DFT results

hexagonal gallium nitride, F_N–F_N center | r2SCAN meta-GGA | transition level ε(+4/+2) measured from the VBM 0.73 eV | transition level ε(+2/0) measured from the VBM 1.97 eV
m-zirconia, La_Zr–Ga_Zr center | HSE06 hybrid DFT (remark: the host may rearrange around Ga_Zr–La_Zr(0)) | transition level ε(0/-2) measured from the VBM 1.60 eV | transition level ε(0/-2) measured down from the CBM 3.60 eV
tetragonal PtS (platinum(II) sulfide) (#84), Cu_i defect | r2SCAN with HSE06 band edges | transition level ε(+1/0) measured from the VBM 1.21 eV | donor ionization energy (+1/0) 0.04 eV
tetragonal ZnGa2SiAs4 (#121), Al_Zn defect | HSE06 hybrid DFT | transition level ε(+1/0) measured from the VBM 1.68 eV | donor ionization energy (+1/0) 0.00 eV
tetragonal LiBeP (#129), H_i defect | r2SCAN with HSE06 band edges (remark: further charges may be stable) | transition level ε(+1/-1) measured from the VBM 0.97 eV | transition level ε(+1/-1) measured down from the CBM 0.80 eV
MgO (Fm-3m), Al on Mg's site next to Ga on Mg's site | HSE06 hybrid DFT | transition level ε(+2/0) measured from the VBM 5.29 eV | transition level ε(+2/0) measured down from the CBM 1.25 eV
quartz (silica) (#154), Zr_Si–C_Si center | r2SCAN meta-GGA (remark: C_Si–Zr_Si(-2) has rearranged away from the named sites; the host may rearrange around C_Si–Zr_Si(-2)) | transition level ε(-1/-2) measured from the VBM 5.73 eV
α-alumina (#167), In_Al defect | r2SCAN with HSE06 band edges | acceptor ionization energy (0/-1) 7.53 eV | transition level ε(0/-1) measured down from the CBM 0.56 eV | transition level ε(-1/-2) measured from the VBM 7.53 eV | transition level ε(-1/-2) measured down from the CBM 0.56 eV